At the r2SCAN+rVV10 level, the CsCl-type NiAl(110) / one sheet of h-BN / CsCl-type NiAl(110) junction (listed from the bottom up, matched at 9:20:9 surface cells, strained by up to 1.6%, each crystal's close-packed rows turned from the last one's by 14° then 14°, taking the sheet's zigzag rows) (remark: an idealized interface; a lower structure may exist) shows an interlayer spacing (between the h-BN and the upper NiAl) of 3.60 Å, a shortest B-Al distance (between the h-BN and the upper NiAl) of 3.56 Å, a shortest B-Ni distance (between the h-BN and the upper NiAl) of 3.69 Å, a shortest N-Al distance (between the h-BN and the upper NiAl) of 3.46 Å and a shortest N-Ni distance (between the h-BN and the upper NiAl) of 3.68 Å.

At the HSE06 level, H_O in a-InGaZnO4 (cooling rate 3 K/ps) (22 electron-trapping sites sampled, Fermi level at the CBM) (remark: a learned potential made the glass; not checked against measurements) shows a sites stable in the +1 charge state, as a share of all sites of 100 %.

According to PBEsol, a single Co adatom on Ru(0001) with Mn in a quarter of its top layer (remark: the added element's arrangement is assumed) has an adatom–Ru bond length (shortest) at the most stable site of 2.33 angstrom, a height above the topmost atom of the clean surface at the most stable adsorption site of 1.66 angstrom, a Bader charge at the most stable site of 0.09 e and a magnitude of the adatom's Hirshfeld magnetic moment (spin only) at the lowest-energy site of 1.71 Bohr magnetons.

At the HSE06-D3(BJ)//r2SCAN+rVV10 level, the reaction [C5H7O2]* + Mo(cht)(CO)3 → [C5H7O2]Mo(cht)(CO)2* + CO (Mo(cht)(CO)3 = tricarbonyl(cycloheptatriene)molybdenum) at a full inhibitor layer of acetylacetone (enol) (bound by Hacac + OH* → C5H7O2* + H2O; 3.6 per nm²) on amorphous Al2O3 with 7.2 OH per nm² (1.11 nm² cell) (remark: not checked against measurements; one patch of a glass that a learned potential made; the separated products may be too high; the slab has a lower form) shows an overall reaction energy, separated reactants to separated products of 1.48 eV.

At the ωB97M-V//ωB97X-D3(BJ) level, the gas-phase dissociative ionization e⁻ + Si(SiH3)F3 → SiF3⁺ + SiH3 + 2 e⁻ (remark: not checked against measurements) shows a thermochemical threshold Eth(0 K) of 12.60 eV.

According to HSE06, a W_{i} center in alpha-SnO (remark: an unsure finite-size correction; a lower state may be missing; spin-orbit coupling matters here, and is left out; less sure for a partly filled d or f shell; this method missed its lab check) has a (1+/0) thermodynamic transition level above the valence band edge of 0.28 eV and a (1+/0) thermodynamic transition level below the conduction band edge of 0.06 eV.

According to PBEsol, the band of the bend of CH bonded to two C and Ru (mixed with the C-C stretch of CH bonded to two C and Ru; the 4th highest in wavenumber of 6 such; 2 modes per cell) at the reacting site after the step Si-H* + RuCp2 → Si-Ru(C5H5)* + CpH on 2×1-reconstructed (100) face of silicon with one hydrogen atom chemisorbed on every dimer atom (simulation cell of 1.2 nm²) (remark: the product may have lower forms) has a harmonic band position averaged over modes with intensities as weights of 980 cm-1.

According to RPBE//rev-vdW-DF2, RhSi(011) surface (Pnma) (outer planes as cut: Si2/Rh2/Rh2/Si2 at depths of 0.0/0.7/1.0/1.7 Å, axes: 5.6 × 3.1 × 6.4 Å) (remark: not checked against measurements) has a work function φ of 4.54 eV.

At the r2SCAN+rVV10 level, orthorhombic Pca2_1 ZrO2 doped with Sn on 6.25% of the cation sites, with uncompensated vacancies on 1.56% of the O sites (cell and ions relaxed to zero stress, single Zr30Sn2O63 SQS cell, single-domain state, 1 along the long axis, 3 along P measured from the fluorite phase) (remark: not checked against measurements) shows an elastic constant C44 of 82 GPa, an elastic constant C55 of 79 GPa and an elastic constant C66 of 113 GPa.

According to r2SCAN+rVV10//rev-vdW-DF2, the reaction Co(Cp)* → Co(cyclo[CCHCHCHCH])* + H* on Co/Si-terminated CoSi(100) precovered with 13.7 Si per nm² (1.17 nm² cell) (remark: this method puts whole depositions too far uphill; the surface itself rearranges; the layer rearranges into a higher form than its reference, and a lower one may exist; the slab's lower magnetic state isn't used) has a reaction energy with each species adsorbed separately of -0.36 eV.

At the ωB97M-V/SMD//B3LYP-D4 level, the cleavage of the Ge–H bond in the SiGe cluster model GeH2(SiH3)-H by aqueous F⁻ (direct reaction in 1 M etchant without forming an adduct, 3 extra explicit solvent waters) (remark: this method missed its lab check; the change with temperature is unreliable; ωB97M-V's barriers for Ge and SiGe are far above those from measured etch rates) shows a Gibbs free energy of activation ΔG‡ at 80 °C for the greatest climb from the reactants or any previously reached minimum of 188.6 kJ/mol and a lg(k/s⁻¹) per bond from Eyring theory at 80 °C and c(etchant) = 1 mol/L of -15.0.

According to HSE06 on r2SCAN geometries, an In atom (bonded to 5 O; 2.86 Å from the defect) at interstitial H (charge -1; as a hydroxyl; nearest metals Zn at 2.2 Å, Zn at 2.4 Å, Zn at 2.4 Å, Ga at 2.6 Å and In at 2.9 Å) in amorphous multicomponent oxide with In, Ga and Zn cations in a mole ratio of 1:1:4 (remark: such values missed their lab check, which had only other elements; a learned potential made the glass; it may ionize in a larger cell; metals trap two of the electrons, and in HSE06 such forms are almost never as stable as charge +1) has a nuclear quadrupole interaction constant C_Q(¹¹⁵In) of 334 MHz.

At the ωB97M-V//ωB97X-D3(BJ) level, the gas-phase reaction AlCl2(NCO)⁻ → AlCl(NCO)⁻ + Cl (remark: not checked against measurements) shows a D(0 K) of 3.92 eV.

According to r2SCAN+rVV10, B-doped wurtzite Al0.75Sc0.25N with B on 4.17% of cation sites (zero external stress, random alloy modelled by one Al34Sc12B2N48 SQS) (remark: not checked against measurements) has a cell parameter a of 3.201 angstrom and a lattice constant c of 4.960 angstrom.

At the transition-state theory on rev-vdW-DF2//r2SCAN+rVV10 level, the reaction [C4H8O]H* + HfCl4 → [C4H8O]HfCl3* + HCl at a full inhibitor layer of butanal (bound by butanal + H* → C4H9O*; 3.0 per nm²), less one molecule per cell, on hydroxylated monoclinic ZrO2(-111) with 4.5 bridging OH nm⁻² (in-plane cell area 1.33 nm², pressure of the gas 10 Pa) (remark: not checked against measurements; an unconfirmed saddle; with estimated vibrations) shows a log10 of the surface reaction rate constant relative to the adsorbed state, k in s⁻¹, T = 250 °C of -8.4.

At the HSE06-D3(BJ)//r2SCAN+rVV10 level, the reaction [C4H9S]* + Hf(NMe2)4 → NMe2* + [C4H9S]Hf(NMe2)3 (Hf(NMe2)4 = tetrakis(dimethylamido)hafnium) at a full inhibitor layer of butanethiol (bound by BuSH + OH* → C4H9S* + H2O; 3.3 per nm²) on amorphous HfO2 with 6.7 OH/nm² (supercell area of 1.19 nm²) (remark: not checked against measurements; from a constrained structure, not a true saddle; one patch of a glass that a learned potential made) shows an apparent barrier (transition state vs. separated reactants) of 0.09 eV and an ETS − EIS, with the adsorbed state as initial state (IS) of 0.98 eV.

At the TASK on r2SCAN geometries level, InAs (F-43m) with Zn replacing 3.7% of the In atoms (6.6×10²⁰ cm⁻³) (non-SOC calculation, ordered array of charge-neutral dopants, undoped r2SCAN+rVV10 cell parameters) (remark: not checked against measurements) shows a depth of the Fermi level below the VBM of 0.205 eV and a height of the conduction-band minimum (CBM) above the Fermi energy of 0.881 eV.

According to rev-vdW-DF2, the formation of HiPr-amd* and CH3CH2O* from iPr-amd* and CH3CH2OH* on the Co(0001) facet (HiPr-amd: N,N'-diisopropylacetamidine, iPr-amd: N,N'-diisopropylacetamidinate) (remark: not checked against measurements) has a reaction energy with each species adsorbed separately of -0.48 eV.

According to rev-vdW-DF2, the band of the antisymmetric N-H stretch of NH2 bonded to Mo (one mode per cell) at the reacting site after the step O-MoCl4* + NH3 → O-MoCl3(NH2)* + HCl (earlier: MoCl5 binds at O-H and loses Cl as HCl) on low-cristobalite SiO2(101) (single-silanol coverage: 4.9 nm⁻²) (simulation cell of 1.6 nm²) (remark: such values missed their lab check in r2SCAN+rVV10; the product may have lower forms) has a harmonic vibrational wavenumber ν̃ of 3429 cm-1.

According to transition-state theory on optB88-vdW//r2SCAN+rVV10 (no better than guessing on published processes), the initial uptake of tetrakis(dimethylamido)hafnium after the inhibitor thiophene (100 Pa; a layer with a one-molecule gap in each cell wherever it stays) on bare W(110) versus amorphous Si3N4 with surface densities of 4.3 nm⁻² NH2 and 4.3 nm⁻² NH (precursor partial pressure 10 Pa) (remark: r2SCAN+rVV10 missed its lab check on sticking probabilities; first steps on ideal surfaces, not a film's selectivity; one patch of a glass that a learned potential made; the slab has a lower form; this approach missed its lab check on selectivity; uptake on W(110) is rough) has a log10(R_W(110)/R_Si3N4) for uptake at 150 °C of -4.0, a log10(R_W(110)/R_Si3N4) for uptake at 250 °C of -3.6 and a log10(R_W(110)/R_Si3N4) for uptake at 350 °C of -3.0.

According to r2SCAN, an O atom (bonded to 3 Zn; 3.76 Å from the defect) at interstitial H (charge -1; as H on metal; nearest metals Ga at 1.6 Å, Zn at 2.1 Å, In at 2.7 Å, Zn at 3.2 Å and Ga at 3.3 Å) in amorphous In-Ga-Zn oxide (In:Ga:Zn = 1:3:6) (remark: such values missed their lab check; a learned potential made the glass; usually not the lowest form at this charge; includes a lasting rearrangement of the glass) has an electric quadrupole coupling constant C_Q of the O-17 nucleus of 3.05 MHz and an EFG asymmetry parameter η of 0.73.

According to PBEsol, tetragonal (P42/nmc) HfO2:Cr with Cr at a cation-site fraction of 12.5% and compensating V_O at an O-site fraction of 3.12% (zero external stress, random alloy modelled by one Hf28Cr4O62 SQS) (remark: the same calculation in r2SCAN+rVV10 missed its lab check; the tetragonal cell is distorted, and is tetragonal only on average; the gap is narrow, which makes responses unsure) has an εr^S (static, mean) of 27.0, a smallest principal component of the clamped static dielectric tensor of 21.9, an intermediate principal component of the static permittivity tensor (clamped) of 28.9 and a highest principal static k value at fixed strain of 30.2.

According to PBEsol, aluminum-doped Hf0.5Zr0.5O2 in the polar Pca2_1 phase, Al on 6.25% of cation sites with compensating V_O on 1.56% of O sites ((001)-oriented film at +2% epitaxial strain, biaxial, one Hf15Zr15Al2O63 special quasirandom structure, uniform switching through the Pbcm phase, oxygen ions passing through the cation planes) (remark: the same calculation in r2SCAN+rVV10 missed its lab check; real films switch at far lower fields) has an Ec (intrinsic, max. path slope, forward) of 18.2 MV/cm and a backward intrinsic coercive field (maximum-slope estimate from the switching path) of 15.7 MV/cm.

At the r2SCAN+rVV10//rev-vdW-DF2 level, the loss of one Cl atom from adsorbed Al(C2H5)Cl2 to the Al/Ni-terminated NiAl(110) surface, leaving Al(C2H5)Cl* and Cl* (remark: the same calculation in rev-vdW-DF2 missed its lab check; the saddle has no imaginary mode on a rigid slab) shows an ETS − EIS, with the adsorbed reactant as initial state of 0.31 eV and a saddle-point energy with respect to the gaseous reactant of -1.47 eV.

According to a collision-limit estimate on PBE0-D3(BJ), the gas-phase reaction [MoF4]2 → 2 MoF4 (remark: not checked against measurements; a ground state's spin is unsure) has a maximum possible log10 k∞ at 200 °C, k∞ in s⁻¹ of 8.8, a maximum possible log10 k∞ at 300 °C, k∞ in s⁻¹ of 10.5 and a maximum possible log10 k∞ at 400 °C, k∞ in s⁻¹ of 11.6.

At the B2GP-PLYP-D3(BJ)//ωB97X-D3(BJ) level, the HfHCl2⁻ + Cl dissociation channel of electron attachment to an isolated HfHCl3 molecule (remark: not checked against measurements) shows a thermochemical threshold Eth(0 K) of 4.37 eV.

According to RPBE + harmonic transition-state theory on rescaled r2SCAN geometries and vibrations, H migration by the interstitial mechanism in ZrB2 (P6/mmm) (no tunneling, in the fastest direction, within the (001) plane) (remark: not checked against measurements) has a log₁₀[D(100 °C)/(m² s⁻¹)] of -12.8, a log₁₀[D(400 °C)/(m² s⁻¹)] of -10.0, a log₁₀[D(800 °C)/(m² s⁻¹)] of -8.7, an activation energy for diffusion from the Arrhenius slope at 400 °C of 0.47 eV and a base-10 logarithm of the Arrhenius prefactor for diffusion in m²/s at 400 °C of -6.5.

According to HSE06 on r2SCAN geometries, an In atom (bonded to 5 O; 2.09 Å from the defect) at an O vacancy (charge +2; the missing O was bonded to 3 In and 1 Zn; nearest metals In at 2.1 Å, In at 2.2 Å, Zn at 2.4 Å, In at 2.8 Å and Zn at 3.5 Å) in amorphous multicomponent oxide with In, Ga and Zn cations in a mole ratio of 1:1:2 (remark: such values missed their lab check, which had only other elements; a learned potential made the glass; includes a lasting rearrangement of the glass) has a nuclear quadrupole interaction constant C_Q(¹¹⁵In) of 258 MHz.

According to BEEF-vdW on rev-vdW-DF2 geometries, an ordered monolayer of the phosphonic acid C10H6F17O3P (R-PO(OH)2 → RPO3H* + ½ H2, R = 1H,1H,2H,2H-perfluorodecyl) on clean copper (100) surface (2.25 molecules/nm², 1 per cell) (remark: this kind of calculation missed its lab check; such changes were mostly too negative) has a work function shift relative to the uncoated surface of -0.46 eV.

According to RPBE//rev-vdW-DF2, cleavage of iodine from surface-bound AlI3, with AlI2 and I both staying adsorbed, on θ-CuAl2(001) terminated by aluminum (remark: an earlier saddle may be higher; no saddle was found on the path) has an energy barrier of the proposed pathway from the adsorbed reactant of 0.25 eV and an apparent barrier along the proposed path, referenced to the gas-phase reactant of -1.04 eV.

According to PBEsol ΔSCF on r2SCAN+rVV10 geometries, a surface Ni atom (bonded to H and 4 Si, and to Si of the adsorbate; 0.3 Å above the adsorbate-free surface's top heavy atom) beside intact adsorbed SiH(NMe2)3 on bare NiSi(010), in the setting Pnma, whose b is the shortest axis (coverage 0.89 per nm²) (remark: its lab check passed, but had no case like this; the thin slab distorts; the surface is metastable, as it has a lower form; its calibration, in a metal, may not carry over; at best metastable, as a reacted form is lower) has an EB(Ni 2p3/2) (EF = 0, calibrated to one experimental line) of 853.71 eV.

According to r2SCAN, off-center O on Si's site in ScSi (Cmcm) (remark: another form has nearly the same energy) has a point-defect relaxation volume from a 192-site supercell calculation of -0.1 Å³, a shortest defect–Sc distance of 1.96 angstrom, an off-center displacement of the O defect atom of 1.14 angstrom and a Bader net charge of the oxygen atom forming the defect of -1.38 e.